{"formula": "a-O-Si-N (36.4 at.% Si and 18.2 at.% N, balance O)", "case": "point defect Y_Si, mean over sites", "xc": "HSE06 hybrid DFT", "remark": "this method missed its lab check in oxides; a learned potential made the glass; HSE06 spreads holes too much in silica", "vertical (Franck–Condon) 0 → -1 transition level above the VBM [eV]": 2.96, "unrelaxed charge transition level, energy below E_CBM, 0 → -1 in the 0 geometry [eV]": 2.61}
{"formula": "amorphous Si2N2O", "case": "N vacancy, mean over sites", "xc": "HSE06 hybrid DFT", "remark": "this method missed its lab check in oxides; a learned potential made the glass; only 2 of 12 sites gave a value", "vertical (Franck–Condon) +1 → +2 transition level above the VBM [eV]": -1.65, "unrelaxed charge transition level, energy below E_CBM, +1 → +2 in the +1 geometry [eV]": 6.12}